First-principles data

## monoclinic HfO2, Mo interstitial, net spin moment: 1 μB for charge +3, 2 μB for charge +2, metastable defect configuration for charge +2
DD-r2SCAN results
remark: a lower electronic state was found; such barriers missed their lab check, and real ones can be far lower
Marcus electron-capture barrier, q = +3: 0.44 eV